Computed values

Compound & Space group & System & Method & Remark & Result \\
\hline
Ag1 Pd1 Sn1 & P4/nmm & - & DFT (PBEsol) & - & volume 18 Å³/atom \\
Mn3Rh & P-4m2 & - & MACE-MPA-0 (machine-learned potential) & - & volume 13 Å³/atom \\
SrAsF & Cmcm & - & TPSS & doubtful: it includes the strain energy of another functional's geometry & formation energy -2.4 eV/atom \\
As4 In8 N3 Sb1 & P3m1 & - & DFT (PBEsol) & - & volume 24 Å³/atom \\
Al1 Co1 Ga1 Y1 & Cmc2₁ & - & vdW-DF-cx & - & density of states within about 0.2 eV of the Fermi level 0.786 states/eV per atom \\
Zr3TaMo8 & R3m & - & DFT (PBEsol) & - & volume 18 Å³/atom \\
CsRbBi3 & Fmmm & on the lattice of CsKBi3 & DFT (r2SCAN) & - & mean distance to the nearest neighbour 3.342 Å; mean distance from the Rb site to its 10 nearest neighbours 3.931 Å \\
Cd1 Hg3 Mg1 Te5 & R3m & - & DFT (PBEsol) & - & volume 34 Å³/atom \\